| crystal | symmetry | system | method | remark | distance from Sb to C (the 4 nearest C) [Å] | stretching force constant between Sb and C (the 4 nearest C) [eV/Å²] |
|---|---|---|---|---|---|---|
| 3C-silicon carbide | F-43m | Sb_Si, q = +1 | HSE06 | from a small supercell, whose images affect the defect strongly | 2.05 | 14.7 |